When Li₄Pt₅O₁₂ (P1̄, no. 2) is calculated with DD-r²SCANH with spin-orbit coupling, the excess of the smallest direct bandgap over the fundamental bandgap at the DD-r2SCANH level is 0.02 eV.
When I-Cu₂WS₄ (I4̄2m, no. 121) is calculated with DD-r²SCANH with spin-orbit coupling, the excess of the smallest direct bandgap over the fundamental bandgap at the DD-r2SCANH level is 0.35 eV.
When α-Al2O3 (R-3c) is calculated with DD-r²SCANH, the excess of the smallest direct bandgap over the fundamental bandgap at the DD-r2SCANH level is 0.00 eV.
When Ba₃Cu₂Ge₇S₁₈ (P1, no. 1) is calculated with DD-r²SCANH with spin-orbit coupling, the excess of the smallest direct bandgap over the fundamental bandgap at the DD-r2SCANH level is 0.04 eV.
We ran DD-r²SCANH with spin-orbit coupling on ordered Mg₀.₇₅Cd₀.₂₅S (Cmmm, no. 65) and found that its excess of the smallest direct bandgap over the fundamental bandgap at the DD-r2SCANH level is 0.07 eV.
When MgSn₂F₆ (P3m1, no. 156) is calculated with DD-r²SCANH with spin-orbit coupling, the excess of the smallest direct bandgap over the fundamental bandgap at the DD-r2SCANH level is 0.25 eV.
We ran DD-r²SCANH on HBO₂ (P2₁2₁2₁, no. 19) and found that its excess of the smallest direct bandgap over the fundamental bandgap at the DD-r2SCANH level is 0.00 eV.
We ran DD-r²SCANH with spin-orbit coupling on Li₂ZnSiO₄ (I4̄, no. 82) and found that its excess of the smallest direct bandgap over the fundamental bandgap at the DD-r2SCANH level is 0.33 eV.
When GaPO4 (I-4) is calculated with DD-r²SCANH with spin-orbit coupling, the excess of the smallest direct bandgap over the fundamental bandgap at the DD-r2SCANH level is 0.29 eV.
When Cs₂TiF₆ (Fm3̄m, no. 225) is calculated with DD-r²SCANH with spin-orbit coupling, the excess of the smallest direct bandgap over the fundamental bandgap at the DD-r2SCANH level is 0.03 eV.
We ran DD-r²SCANH with spin-orbit coupling on LuYCl₆ (R3, no. 146) and found that its excess of the smallest direct bandgap over the fundamental bandgap at the DD-r2SCANH level is 0.28 eV.
We ran DD-r²SCANH with spin-orbit coupling on PbBiO₂Br (Cmcm, no. 63) and found that its excess of the smallest direct bandgap over the fundamental bandgap at the DD-r2SCANH level is 0.31 eV.
When Rb₂Sr(O₂)₂ (Ibam, no. 72) is calculated with DD-r²SCANH with spin-orbit coupling, the excess of the smallest direct bandgap over the fundamental bandgap at the DD-r2SCANH level is 0.23 eV.
When ThGeO₄ (P4/nbm, no. 125) is calculated with DD-r²SCANH with spin-orbit coupling, the excess of the smallest direct bandgap over the fundamental bandgap at the DD-r2SCANH level is 0.14 eV.
We ran DD-r²SCANH with spin-orbit coupling on CsNaAs₂O₆ (P1, no. 1) and found that its excess of the smallest direct bandgap over the fundamental bandgap at the DD-r2SCANH level is 0.15 eV.
When LaSiBO5 (P3121) is calculated with DD-r²SCANH with spin-orbit coupling, the excess of the smallest direct bandgap over the fundamental bandgap at the DD-r2SCANH level is 0.00 eV.
We ran DD-r²SCANH with spin-orbit coupling on Cs₃RbAl₄Cl₁₆ (Pm, no. 6) and found that its excess of the smallest direct bandgap over the fundamental bandgap at the DD-r2SCANH level is 0.00 eV.
When orthorhombic KMgCl₃ is calculated with DD-r²SCANH, the excess of the smallest direct bandgap over the fundamental bandgap at the DD-r2SCANH level is 0.00 eV.
When La₂NbReN₆ (R3, no. 146) is calculated with DD-r²SCANH with spin-orbit coupling, the excess of the smallest direct bandgap over the fundamental bandgap at the DD-r2SCANH level is 0.20 eV.
When KTlS₂ (I4/mcm, no. 140) is calculated with DD-r²SCANH with spin-orbit coupling, the excess of the smallest direct bandgap over the fundamental bandgap at the DD-r2SCANH level is 0.00 eV.
We ran DD-r²SCANH on BeB3P3O13 (P1) and found that its excess of the smallest direct bandgap over the fundamental bandgap at the DD-r2SCANH level is 0.12 eV.
When ordered AlAs₀.₅P₀.₅ (I4̄2d, no. 122) is calculated with DD-r²SCANH with spin-orbit coupling, the excess of the smallest direct bandgap over the fundamental bandgap at the DD-r2SCANH level is 0.00 eV.
When CsSn₂Cl₅ (I4/mcm, no. 140) is calculated with DD-r²SCANH with spin-orbit coupling, the excess of the smallest direct bandgap over the fundamental bandgap at the DD-r2SCANH level is 0.06 eV.
When stronalsite (Na₂SrAl₄Si₄O₁₆) is calculated with DD-r²SCANH with spin-orbit coupling, the excess of the smallest direct bandgap over the fundamental bandgap at the DD-r2SCANH level is 0.00 eV.